Computed values

Crystal, Case, Method, Isotropic ¹⁷O hyperfine constant A_iso [MHz], "Axial component of the ¹⁷O hyperfine tensor, (A∥ − A_iso)/2 [MHz]", Nuclear quadrupole coupling constant of ¹⁷O [MHz], Local spin population from Voronoi analysis [electrons]
baddeleyite-type HfO₂, "yttrium-tin pair (Y_{Hf}–Sn_{Hf}), charge +1, spin 1, about C1 symmetry, nucleus: O with 3 Hf at 2.05 to 2.21 Å, 2.59 Å from the atom with the most spin", PBEsol on HSE06 geometries, -4.89, -8.65, -2.02, 0.115